Computed values

ordered SnTe0.5Se0.5 (#160) by r2SCAN+rVV10 => resistivity times mean free path along worst axis 391 ×10⁻¹⁶ Ω m²